First-principles data

ordered Ta0.5Nb0.5N (Imm2) by DFT-LDA → B_0 366 GPa
Pd by DFT (PBE) → B_0 168 GPa [expt.: bulk modulus 180.8 GPa (fcc)]
InLi3 (Fm-3m) by PET-MAD-S 1.6 (machine-learned potential) → B_0 24 GPa
wurtzite AlSb by DFT-LDA → B_0 57 GPa [expt.: AlSb (F-43m): bulk modulus 58.1 GPa]
vacancy-ordered double perovskite SnRb2Cl6 by BLYP → B_0 10 GPa
In2CaLi (F-43m) by PET-MAD-S 1.6 (machine-learned potential) → B_0 37 GPa
Pb3S2Se (P-3m1) by DFT (r2SCAN) → B_0 58 GPa
Ti2Hf2C3N (R-3m) by PET-OMat-S (machine-learned potential) → B_0 236 GPa
SnAgLi2 (Fm-3m) by DFT-LDA → B_0 55 GPa
PbK4P2 (R-3m) by SevenNet-l3i5 (machine-learned potential) → B_0 13 GPa
Al3PAsSb (Imm2) by DFT (r2SCAN) → B_0 72 GPa
ordered Hf0.5Zr0.5Si2 (F222) by PET-OMat-S (machine-learned potential) → B_0 123 GPa
Te (P4/mmm) by PET-OMAD-S (machine-learned potential) → B_0 50 GPa [expt.: Te (P3121): bulk modulus 23 GPa (measurement temperature between 1 and 300 K)]
NbSiP (P4/nmm) by DFT (r2SCAN) → B_0 175 GPa
Ag by DFT (PBEsol) → B_0 120 GPa [expt.: bulk modulus 104 GPa (fcc)]
ordered Ta1.5Nb1.5Al2 (Amm2) by MACE-MPA-0 (machine-learned potential) → B_0 204 GPa